Computed values

C15 Ni2Zr by GGA-PBE => magnetic moment 0.00 μB per atom
Ta3Os2Si3 (Cmcm) by r2SCAN meta-GGA => formation energy -0.52 eV per atom
YGeB (I4_1md) by r2SCAN meta-GGA => shear modulus 85 GPa, Young's modulus 206 GPa
GaFe2Ge (I4/mmm) by r2SCAN meta-GGA => density 7.79 g/cm³, energy above competing phases 221 meV/atom, cohesive energy 3.88 eV/atom, states at Fermi level 0.63 per eV per atom
Be4TaC3 (R-3m) by r2SCAN+rVV10 => density 6.69 g/cm³, energy above competing phases 45 meV/atom, cohesive energy 6.24 eV/atom, states at Fermi level 0.13 per eV per atom
Ga2Mg2BaN4 (P4/m) by r2SCAN meta-GGA => formation energy -0.80 eV per atom
Y3SbTe2Cl2 (Cmmm) by DD-r2SCANH with spin-orbit coupling => excess of the least direct gap over the band gap by DD-r2SCANH 0.51 eV
Mn19MgO20 (I-4) by r2SCAN+U => largest atomic moment 4.00 μB, magnetisation 0.11 T, lead of parallel spins over the best other order -173 meV per magnetic atom
TeSe2 (P-3m1) by rev-vdW-DF2 => magnetic moment 0.00 μB per atom
C15 Mg2Nd by GGA-PBE => formation energy -0.10 eV per atom
VLuO3 (Pnma) by r2SCAN+rVV10 => magnetic moment 0.40 μB per atom
Ta2BaCsS6 (Cm) by r2SCAN meta-GGA => density 5.36 g/cm³, energy above competing phases 18 meV/atom, cohesive energy 5.21 eV/atom
CrMn2F6 (P4_2/mnm), element: Cr by PBEsol+U+V => mean U by linear response 6.60 eV, mean V to the ligands by linear response 1.29 eV, d share of the valence-band top by PBEsol+U+V 71 %
HgPbF4 (R-3m) by r2SCAN meta-GGA => magnetic moment 0.00 μB per atom
Co17La2 (R-3m) by GGA-PBE => largest atomic moment 1.74 μB, magnetisation 1.19 T, size of the spin polarisation at Fermi level 73 %, lead of parallel spins over the best other order 219 meV per magnetic atom
SrBaO2 (P4/mmm) by r2SCAN meta-GGA => shear modulus 44 GPa, Young's modulus 112 GPa